Simulation summary

According to rev-vdW-DF2//r²SCAN+rVV10, the reaction OctPO3H2 → C8H18O3P* + H* (by C-H scission; OctPO3H2 = octylphosphonic acid) on clean ruthenium (0001) surface (1.57 nm² cell) (remark: r2SCAN+rVV10 missed its lab check on barriers; crowded by its periodic images) has an activation barrier relative to the adsorbed state of 0.69 eV and an apparent activation energy relative to the separated reactants of -1.18 eV.
At the PBEsol ΔSCF on r²SCAN+rVV10 geometries level, a surface O atom (bonded to H, Ga and In; level with the adsorbate-free surface's top heavy atom) beside reacted HCOOH (split into CHO2 (on In and Zn) and H (on O)) on bare a-InGaZnO4 surface (coverage 0.86 per nm²) (remark: its lab check passed, but had no case like this; one small patch, and a learned potential made the glass; other products may be lower) shows an O 1s core-level binding energy (CLBE, from the surface's pre-adsorption vacuum level, aligned to one measured peak) of 538.59 eV and an oxygen 1s core-electron binding energy shift (ΔCEBE) from the same level in the substrate of 2.51 eV.